Calculated properties

crystal & space group & system & method & bond angle N-H-C [degrees] \\
\hline
C & Fd-3m & N on C's site next to interstitial H, charge +1, C3v symmetry, atom: the defect's H, with 1 N and 1 C as neighbours & r2SCAN & 180 \\